Simulation summary

Compound, Case, Method, Remark, Relative energy with respect to the ferroelectric Pca2_1 film [meV per formula unit]
t-HfO2 (P42/nmc), "εxx = εyy = +1% referred to the polar phase's (001) plane, this phase's own lowest-energy orientation", GGA-PBEsol, the same calculation in r2SCAN+rVV10 missed its lab check, 81.9